Compound, Case, Functional, Remark, Result
gas-phase reaction SnMe3F → SnMe2F + Me, -, a collision-limit estimate on ωB97M-V//PBE0-D3(BJ), not checked against measurements, log10 of the upper limit to the high-pressure-limit rate constant (s⁻¹) at 200 °C -13.7; log10 of the upper limit to the high-pressure-limit rate constant (s⁻¹) at 300 °C -8.0; log10 of the upper limit to the high-pressure-limit rate constant (s⁻¹) at 400 °C -4.1
bixbyite In2O3, "diffusion of interstitial hydrogen, path: the lowest for long-range travel, charge +1", PBEsol, not checked against measurements, "minimum eigenvalue of ΔPij = Pij(saddle) − ⟨Pij(ground state)⟩, averaged over orientations, P being the elastic dipole tensor (positive for expansion) -1.2 eV; ΔP2 (ΔP1 ≤ ΔP2 ≤ ΔP3), principal values of the saddle-point elastic dipole minus the orientation-averaged ground-state dipole, positive = expansive 1.1 eV; ΔP_max, largest principal elastic dipole of the transition state after subtracting the orientation-averaged ground-state dipole (positive for dilatation of the crystal) 5.0 eV"
BaTiO3 (perovskite) with vacancy concentrations of 1/8 V_Ba and 1/8 V_O per formula unit, "minimum-energy configuration among those examined, no residual stress, sp. gr. Cm", r2SCAN+rVV10, not checked against measurements, fractional contribution of oxygen to the valence band edge 0.99; Ti contribution to the conduction band minimum 0.91; O contribution to the conduction band minimum 0.07
a-Al2O3 slab with 7.2 surface OH per nm², "reaction O-[C4H12NSi]* + MoOCl4 → O-MoOCl3* + [C4H12NSi]Cl at a full inhibitor layer of bis(dimethylamino)dimethylsilane (bound by SiMe2(NMe2)2 + H* → SiC4H12N* + C2H7N; 1.8 per nm²), less one molecule per cell,, surface cell area 1.11 nm², p = 10 Pa", transition-state theory on optB88-vdW//r2SCAN+rVV10, not checked against measurements; an unconfirmed saddle; one patch of a glass that a learned potential made; other bonds change too; the slab has a lower form; with estimated vibrations, "log10 of the site-normalized net reaction rate in s⁻¹ at 250 °C, with competing channels neglected 4.1; log10 of the site-normalized net reaction rate in s⁻¹ at 400 °C, with competing channels neglected 3.7; log10 of the site-normalized net reaction rate in s⁻¹ at 550 °C, with competing channels neglected 3.0"
BiMe3 adsorbed on bare Cu(111), associative (non-dissociative) adsorption at 1.14 nm⁻², r2SCAN+rVV10, -, distortion energy of the surface on adsorption 0.01 eV; E(adsorbate in adsorbed geometry) − E(relaxed free adsorbate) 0.07 eV; interaction energy of the deformed adsorbate and surface -1.25 eV; Ec^nl contribution to E_ads -0.49 eV
cubic rocksalt (B1) AlN with 33.3% indium substitution on the cation sublattice, "unstressed, disorder represented by a single Al32In16N48 quasirandom cell", HSE06 on r2SCAN+rVV10 geometries, this method missed its lab check, calculated bandgap energy (counting any defect levels) 3.79 eV
methylated silica glass (SiCOH) with three Si atoms for every two methyl groups (simulation cell Si27C18O45H54), "reaction Si-CH3 + HF → Si-F + CH4 of one molecule with one Si-CH3 bond, lowest among the bonds of this kind examined", PBE0-D3(BJ) on r2SCAN+rVV10 geometries, "barely checked against measurements; the glass is a bond-switching model; probably about 0.2 eV too low, to judge by coupled cluster on molecules", barrier height ΔE‡ relative to the infinitely separated molecule and glass 1.45 eV
Cu substituting for Ta in amorphous Ta39Al14N47, averaged over sites, PBEsol on r2SCAN geometries, not checked against measurements; a learned potential made the glass; some hops differ from the host atom's; sites were chosen for an easy hop of the host's atom, "vacancy binding energy, Eb, with a neighbouring Ta vacancy (positive if attractive) -0.59 eV; vacancy-mechanism activation energy referenced to Ta self-diffusion, ΔEm − Eb with Eb positive for attraction -0.59 eV"